Simulation summary

We ran r2SCAN+D4 on H2InIBr4 (P1) and found that its mixing enthalpy with respect to P1 H₂InI₅ and P1 H₂InBr₅ is 11.66 meV per atom.